At the r2SCAN level, KPr(SO₄)₂ [P1̄, #2] shows a nearest-neighbour S–O distance of 1.47 Å, a nearest-neighbour Pr–O distance of 2.45 Å and a nearest-neighbour K–O distance of 2.69 Å.